Simulation summary

HSE predicts that tetragonal SrFeCoSi2 in I-4m2 has a density of states within about 0.2 eV of the Fermi level of 0.292 states/eV per atom, a shear modulus (Hill average) of 74.21 GPa, a Young's modulus (Hill average) of 170.1 GPa, an elastic constant C11 of 270.3 GPa, an elastic constant C12 of 32.43 GPa and an elastic constant C13 of 32.16 GPa. HSE predicts that rhombohedral TlVF6 in R-3m (on the lattice of TlTaF6) has a calculated smallest direct gap of 4.295 eV.